Calculated properties

GeF2 (P212121) by rev-vdW-DF2 => effective mass of electrons 1.22 m0
spinel Lu$_2$CdSe$_4$ by PBE => effective mass of electrons 0.13 m0
Cs1 I6 Rb1 Te1 (F$\bar{4}$3m, no. 216), +4.5% uniaxial strain along [001] by PBE => effective mass of electrons 0.33 m0
Al3 As2 P1 (P3m1, no. 156) by TPSS => effective mass of electrons 0.32 m0